Calculated properties

crystal, system, method, remark, result
the aqueous equilibrium [Cu(H2O)6]²⁺ + I⁻ ⇌ [CuI(H2O)4]⁺ + 2 H2O, -, ωB97M-V/C-PCM//B3LYP-D4 with no outer waters, the same calculation in ωB97M-V/SMD missed its lab check, log10 K_assoc at T = 25 °C 5.0
[Ce(H₂O)₈]³⁺(aq) + C₄H₄O₆²⁻(aq) ⇌ [Ce(C₄H₄O₆)(H₂O)₆]⁺(aq) + 2 H₂O, "ligand, in any protonation state: L-tartrate", LC-ωPBE-D3(BJ)/SMD//B3LYP-D4 with no outer waters, the same calculation in ωB97M-V/SMD missed its lab check; the method's mean absolute error on like measurements is 8.8 log units, log10 K_assoc at T = 25 °C 10.4
aqueous complex formation ([Pt(H₂O)₄]^2+ + SO₄^2- = [Pt(SO₄)(H₂O)₃] + H₂O), "ligand, in any protonation state: sulfate", ωB97M-V/SMD//B3LYP-D4 with 12 explicit outer waters, this method missed its lab check; the method's mean absolute error on like measurements is 1.8 log units, log10 K_assoc at T = 25 °C 3.8; standard molar Gibbs energy of reaction at 25 °C -21.5 kJ mol⁻¹
aqueous-phase ligand exchange [Pb(H₂O)₆]²⁺ + C₆H₄N₃⁻ → [Pb(C₆H₄N₃)(H₂O)₅]⁺ + H₂O, "ligand, in any protonation state: benzotriazole", PBE0-D3(BJ)/SMD//B3LYP-D4 with no outer waters, the same calculation in ωB97M-V/SMD missed its lab check; the method's mean absolute error on like measurements is 8.8 log units, log10 K_assoc at T = 25 °C 6.3
aqueous-phase ligand exchange [Ni(H₂O)₆]²⁺ + H₂PO₂⁻ → [Ni(H₂PO₂)(H₂O)₅]⁺ + H₂O, "ligand, in any protonation state: hypophosphite", ωB97M-V/SMD//B3LYP-D4 with no outer waters, this method missed its lab check; the method's mean absolute error on like measurements is 8.1 log units, log10 K_assoc at T = 25 °C 6.6; standard molar Gibbs energy of reaction at 25 °C -37.9 kJ mol⁻¹
reaction [FeCl₃(H₂O)₃] + Cl⁻ ⇌ [FeCl₄]⁻ + 3 H₂O in aqueous solution, -, PBE0-D3(BJ)/SMD//B3LYP-D4 with no outer waters, the same calculation in ωB97M-V/SMD missed its lab check; the method's mean absolute error on like measurements is 8.8 log units, log10 K_assoc at T = 25 °C 13.8
substitution of C₂H₃N₃ for H₂O in aqueous [Ru(H₂O)₆]²⁺ to form [Ru(C₂H₃N₃)(H₂O)₅]²⁺, "ligand, in any protonation state: 1,2,4-triazole", PBE0-D3(BJ)/SMD//B3LYP-D4 with 12 explicit outer waters, the same calculation in ωB97M-V/SMD missed its lab check; the method's mean absolute error on like measurements is 2.2 log units; a structure keeps a stray imaginary mode, log10 K_assoc at T = 25 °C 9.1
reaction [Cu(H₂O)₆]²⁺ + C₄H₂O₄²⁻ ⇌ [Cu(C₄H₂O₄)(H₂O)₃] + 3 H₂O in aqueous solution, "ligand, in any protonation state: maleate", ωB97M-V/SMD//B3LYP-D4 with no outer waters, this method missed its lab check; the method's mean absolute error on like measurements is 8.1 log units, log10 K_assoc at T = 25 °C 16.0; standard molar Gibbs energy of reaction at 25 °C -91.5 kJ mol⁻¹
formation of [Pb(CH₂N₅)(H₂O)₄]⁺ from [Pb(H₂O)₆]²⁺ and CH₂N₅⁻ with release of 2 H₂O in aqueous solution, "ligand, in any protonation state: 5-aminotetrazolate", PBE0-D3(BJ)/SMD//B3LYP-D4 with 12 explicit outer waters, the same calculation in ωB97M-V/SMD missed its lab check; the method's mean absolute error on like measurements is 2.2 log units, log10 K_assoc at T = 25 °C 2.2
aqueous complex formation ([Fe(H₂O)₆]^2+ + C₂H₇NO = [Fe(C₂H₇NO)(H₂O)₄]^2+ + 2 H₂O), "ligand, in any protonation state: ethanolamine", LC-ωPBE-D3(BJ)/SMD//B3LYP-D4 with no outer waters, the same calculation in ωB97M-V/SMD missed its lab check; the method's mean absolute error on like measurements is 8.8 log units, log10 K_assoc at T = 25 °C 7.2
substitution of NH₃ for H₂O in aqueous [Hg(H₂O)₆]²⁺ to form [Hg(NH₃)(H₂O)₅]²⁺, -, ωB97M-V/C-PCM//B3LYP-D4 with no outer waters, the same calculation in ωB97M-V/SMD missed its lab check, log10 K_assoc at T = 25 °C 11.4
formation of [Cu(CH₃S)(H₂O)₄]⁺ from [Cu(H₂O)₆]²⁺ and CH₃S⁻ with release of 2 H₂O in aqueous solution, "ligand, in any protonation state: methanethiolate", r2SCAN-D4/SMD//B3LYP-D4 with 12 explicit outer waters, the same calculation in ωB97M-V/SMD missed its lab check; the method's mean absolute error on like measurements is 1.9 log units; a structure keeps a stray imaginary mode, log10 K_assoc at T = 25 °C 12.3
aqueous equilibrium [Cd(HO2)2(H2O)4] + HO2⁻ ⇌ [Cd(HO2)3(H2O)2]⁻ + 2 H2O, "ligand, in any protonation state: peroxide", PBE0-D3(BJ)/SMD//B3LYP-D4 with no outer waters, the same calculation in ωB97M-V/SMD missed its lab check; the method's mean absolute error on like measurements is 8.8 log units, log10 K_assoc at T = 25 °C 7.9
the aqueous equilibrium [Pb(NH3)3(H2O)2]²⁺ + NH3 ⇌ [Pb(NH3)4(H2O)]²⁺ + H2O, -, r2SCAN-D4/SMD//B3LYP-D4 with 12 explicit outer waters, the same calculation in ωB97M-V/SMD missed its lab check; the method's mean absolute error on like measurements is 1.9 log units, log10 K_assoc at T = 25 °C -0.1
the aqueous equilibrium [SbCl3(H2O)] + Cl⁻ ⇌ [SbCl4(H2O)]⁻, -, DLPNO-CCSD(T)/CBS//B3LYP-D4 plus ωB97M-V/SMD solvation with no outer waters, the same calculation in ωB97M-V/SMD missed its lab check; the method's mean absolute error on like measurements is 9.5 log units, log10 K_assoc at T = 25 °C 4.3
aqueous complexation reaction [Au(H₂O)₄]3+ + C₂H₇NO = [Au(C₂H₈NO)(OH)(H₂O)₂]3+ + H₂O, "ligand, in any protonation state: ethanolamine", ωB97M-V/SMD//B3LYP-D4 with no outer waters, this method missed its lab check; the method's mean absolute error on like measurements is 8.1 log units; a structure keeps a stray imaginary mode, log10 K_assoc at T = 25 °C 27.7; standard molar Gibbs energy of reaction at 25 °C -157.9 kJ mol⁻¹
aqueous complex formation ([Mg(H₂O)₆]^2+ + C₄H₄O₆^2- = [Mg(C₄H₄O₆)(H₂O)₅] + H₂O), "ligand, in any protonation state: L-tartrate", r2SCAN-D4/SMD//B3LYP-D4 with no outer waters, the same calculation in ωB97M-V/SMD missed its lab check; the method's mean absolute error on like measurements is 8.8 log units, log10 K_assoc at T = 25 °C 8.1
formation of [Co(C₅H₈NO₂)(H₂O)₄]⁺ from [Co(H₂O)₆]²⁺ and C₅H₈NO₂⁻ with release of 2 H₂O in aqueous solution, "ligand, in any protonation state: L-prolinate", LC-ωPBE-D3(BJ)/SMD//B3LYP-D4 with no outer waters, the same calculation in ωB97M-V/SMD missed its lab check; the method's mean absolute error on like measurements is 8.8 log units, log10 K_assoc at T = 25 °C 14.5
the aqueous equilibrium [CeF3(H2O)3] + F⁻ + H2O ⇌ [CeF4(H2O)4]⁻, -, ωB97M-V/SMD//B3LYP-D4 with 12 explicit outer waters, this method missed its lab check; the method's mean absolute error on like measurements is 1.8 log units, log10 K_assoc at T = 25 °C 3.3; standard molar Gibbs energy of reaction at 25 °C -18.8 kJ mol⁻¹
formation of [GeF₅(H₂O)]⁻ from [GeF₄(H₂O)₂] and F⁻ in water with release of H₂O, -, ωB97M-V/C-PCM//B3LYP-D4 with no outer waters, the same calculation in ωB97M-V/SMD missed its lab check, log10 K_assoc at T = 25 °C 22.5
[La(H₂O)₉]³⁺(aq) + C₄H₄O₆²⁻(aq) ⇌ [La(C₄H₄O₆)(H₂O)₇]⁺(aq) + 2 H₂O, "ligand, in any protonation state: L-tartrate", ωB97M-V/SMD//B3LYP-D4 with 12 explicit outer waters, this method missed its lab check; the method's mean absolute error on like measurements is 1.8 log units, log10 K_assoc at T = 25 °C 4.1; standard molar Gibbs energy of reaction at 25 °C -23.6 kJ mol⁻¹
aqueous ligand substitution [CrCl₄(H₂O)₂]⁻ + Cl⁻ → [CrCl₅(H₂O)]²⁻ + H₂O, -, ωB97M-V/SMD//B3LYP-D4 with no outer waters, this method missed its lab check; the method's mean absolute error on like measurements is 8.1 log units, log10 K_assoc at T = 25 °C 0.3; standard molar Gibbs energy of reaction at 25 °C -1.8 kJ mol⁻¹
the aqueous equilibrium [In(H2O)6]³⁺ + CH5N ⇌ [In(CH5N)(H2O)5]³⁺ + H2O, "ligand, in any protonation state: methylamine", PBE0-D3(BJ)/SMD//B3LYP-D4 with 12 explicit outer waters, the same calculation in ωB97M-V/SMD missed its lab check; the method's mean absolute error on like measurements is 2.2 log units, log10 K_assoc at T = 25 °C 6.2
formation of [Cd(NO₃)(H₂O)₅]⁺ from [Cd(H₂O)₇]²⁺ and NO₃⁻ with release of 2 H₂O in aqueous solution, "ligand, in any protonation state: nitrate", ωB97M-V/SMD//B3LYP-D4 with 12 explicit outer waters, this method missed its lab check; the method's mean absolute error on like measurements is 1.8 log units, log10 K_assoc at T = 25 °C 1.4; standard molar Gibbs energy of reaction at 25 °C -7.9 kJ mol⁻¹
substitution of N₂H₄ for H₂O in aqueous [Co(H₂O)₆]²⁺ to form [Co(N₂H₄)(H₂O)₅]²⁺, "ligand, in any protonation state: hydrazine", r2SCAN-D4/SMD//B3LYP-D4 with 12 explicit outer waters, the same calculation in ωB97M-V/SMD missed its lab check; the method's mean absolute error on like measurements is 1.9 log units, log10 K_assoc at T = 25 °C 2.4
the aqueous equilibrium [Au(H2O)4]³⁺ + C6H4N3⁻ ⇌ [Au(C6H5N3)(OH)(H2O)2]²⁺ + H2O, "ligand, in any protonation state: benzotriazole", r2SCAN-D4/SMD//B3LYP-D4 with no outer waters, the same calculation in ωB97M-V/SMD missed its lab check; the method's mean absolute error on like measurements is 8.8 log units, log10 K_assoc at T = 25 °C 44.2
binding of C₅H₇O₂⁻ to [Au(H₂O)₂]⁺ in water to form [Au(C₅H₇O₂)(H₂O)] and H₂O, "ligand, in any protonation state: acetylacetonate", r2SCAN-D4/SMD//B3LYP-D4 with 12 explicit outer waters, the same calculation in ωB97M-V/SMD missed its lab check; the method's mean absolute error on like measurements is 1.9 log units, log10 K_assoc at T = 25 °C 11.0
ligand-exchange equilibrium [Ga(H₂O)₆]³⁺ + C₃H₆NO₂⁻ ⇄ [Ga(C₃H₆NO₂)(H₂O)₄]²⁺ + 2 H₂O in aqueous medium, "ligand, in any protonation state: L-alaninate", ωB97M-V/SMD//B3LYP-D4 with no outer waters, this method missed its lab check; the method's mean absolute error on like measurements is 8.1 log units, log10 K_assoc at T = 25 °C 22.1; standard molar Gibbs energy of reaction at 25 °C -126.2 kJ mol⁻¹
reaction of the [Ag(H₂O)₄]⁺ cation with the C₂O₄²⁻ dianion in water to produce [Ag(C₂O₄)(H₂O)₂]⁻ plus 2 H₂O, "ligand, in any protonation state: oxalate", ωB97M-V/SMD//B3LYP-D4 with 12 explicit outer waters, this method missed its lab check; the method's mean absolute error on like measurements is 1.8 log units, log10 K_assoc at T = 25 °C -0.8; standard molar Gibbs energy of reaction at 25 °C 4.3 kJ mol⁻¹
displacement of 2 H₂O from [ZrCl₂(H₂O)₆]²⁺ by Cl⁻ to yield [ZrCl₃(H₂O)₄]⁺ in water, -, ωB97M-V/SMD//B3LYP-D4 with no outer waters, this method missed its lab check; the method's mean absolute error on like measurements is 8.1 log units, log10 K_assoc at T = 25 °C 9.4; standard molar Gibbs energy of reaction at 25 °C -53.7 kJ mol⁻¹
substitution of NH₃ for H₂O in aqueous [Pt(NH₃)₃(H₂O)]²⁺ to form [Pt(NH₃)₄]²⁺, -, ωB97M-V/C-PCM//B3LYP-D4 with no outer waters, the same calculation in ωB97M-V/SMD missed its lab check, log10 K_assoc at T = 25 °C 11.9
the aqueous equilibrium [Ni(H2O)6]²⁺ + C7H4O3²⁻ ⇌ [Ni(C7H4O3)(H2O)4] + 2 H2O, "ligand, in any protonation state: salicylate", r2SCAN-D4/SMD//B3LYP-D4 with 12 explicit outer waters, the same calculation in ωB97M-V/SMD missed its lab check; the method's mean absolute error on like measurements is 1.9 log units, log10 K_assoc at T = 25 °C 11.8